First-principles data

According to r²SCAN+rVV10, SnIn$_5$Sb$_3$Te(011) surface (space group C222$_1$) has an ionization potential of 4.70 eV.
According to r²SCAN+U, Ni$_3$K$_4$O$_6$ (space group P1) has a shear modulus of 18 GPa and a Young's modulus of 48 GPa.
At the r²SCAN+rVV10 level, AgBi3 (space group R-3m) shows a theoretical band gap of 0.00 eV.
According to DFT (r2SCAN), CdNi$_2$Sc$_6$(101) surface (space group Immm) (NSP calculation) has a work function of 3.65 eV.
At the DFT (r2SCAN) level, ordered CaTe$_{0.25}$Se$_{0.75}$ (space group R3m) shows a formation energy of -1.91 eV per atom.
According to DFT (r2SCAN), Be$_2$MgTe$_3$ (space group Cc) has a lattice thermal conductivity along a at 300 K by the Boltzmann equation in r2SCAN of 15.79 W/(m K), a lattice thermal conductivity along b at 300 K by the Boltzmann equation in r2SCAN of 14.65 W/(m K), a lattice thermal conductivity along c at 300 K by the Boltzmann equation in r2SCAN of 15.47 W/(m K), a free path beyond which half of the heat is carried at 300 K by the Boltzmann equation in r2SCAN of 133.1 nm, a mean lattice thermal conductivity with one isotope of each element at 300 K by the Boltzmann equation in r2SCAN of 17.26 W/(m K) and a share of the heat-carrying phonons' scattering that is by four-phonon collisions at 300 K by the Boltzmann equation in r2SCAN of 9.5 %.
According to r²SCAN+rVV10, ZnLa$_3$O (space group Pm$\bar{3}$m) has a net magnetic moment of 0.00 μB per atom.
At the r²SCAN, from the optical spectrum level, Ca3Ni4Sn4 (space group Immm) shows a plasma energy of the free electrons of 3.14 eV.